Simulation summary

## orthorhombic Cu1 Mg2 (space group Fddd, #70)
r²SCAN+rVV10 results
share of sunlight that a flat surface absorbs: 16 %
plasmonic quality −ε1/ε2 at 633 nm: 2.30
reflectance at 633 nm: 87 %

## hexagonal cadmium hydroxybromide (space group P63mc, #186)
r²SCAN results
density: 5.29 g/cm³
cohesive energy: 3.03 eV/atom

## Tc5ZnGa3Si6 (space group P1)
r²SCAN results
net magnetic moment: 0.00 μB per atom

## RbAuH2 (space group P63/mmc)
r²SCAN results
net magnetic moment: 0.00 μB per atom

## orthorhombic I1 Se1 Y1 (space group Pmmn, #59)
r²SCAN results
hole mass in the heaviest direction: 1.05 mₑ
holes' distance to the next band at their edge: 0.49 eV
electrons' least distance to the next band, among the states near their edge: 0.00 eV
holes' least distance to the next band, among the states near their edge: 0.01 eV
distance from the electrons' edge to the other spin's: 0.00 eV
distance from the holes' edge to the other spin's: 0.00 eV

## tetragonal Ba3 Mo1 N2 O3 (space group I4cm, #108), temperature: 300
r²SCAN+rVV10 results
share of the heat-carrying phonons' scattering that is by four-phonon collisions at 300 K by the Boltzmann equation in r2SCAN: 16 %
free path beyond which half of the heat is carried at 300 K by the Boltzmann equation in r2SCAN: 10.7 nm

## orthorhombic Au1 K1 Se1 (space group Pmma, #51)
r²SCAN+rVV10 results
net magnetic moment: 0.00 μB per atom

## monoclinic Ca3 Ga2 P4 (space group C2/c, #15)
Boltzmann equation in r²SCAN results
share of the lattice thermal conductivity that is tunnelling between modes at 300 K by the Boltzmann equation in r2SCAN: 14 %
mean lattice thermal conductivity at 300 K by the Boltzmann equation in r2SCAN: 2.11 W/(m K)
ratio of the lattice thermal conductivity in r2SCAN at 300 K in the best direction to that in the worst: 1.3
lattice thermal conductivity in r2SCAN at 300 K in the worst direction: 1.77 W/(m K)
mean width of the phonons, as a share of their frequency, in r2SCAN at 300 K: 2.8 %

## LaRh2Ga (space group Cmcm)
GGA-PBE results
density: 8.95 g/cm³
energy above competing phases: 133 meV/atom
cohesive energy: 5.22 eV/atom
states at Fermi level: 0.66 per eV per atom

## trigonal Ag1 Cd1 Mg2 Rh2 (space group P-3m1, #164)
GGA-PBE results
density: 7.97 g/cm³
energy above competing phases: 1 meV/atom
cohesive energy: 3.27 eV/atom
states at Fermi level: 0.19 per eV per atom

## hexagonal Ge2 Ni3 Sr1 (space group P63/mmc, #194)
derived from a sum over the Fermi surface (r²SCAN on LDA's structure, without spin-orbit coupling) results
difference between the highest and the lowest plasma frequency: 4.76 eV

## orthorhombic B3 Ir6 Th2 (space group Pmm2, #25)
GGA-PBEsol results
net magnetic moment: 0.00 μB per atom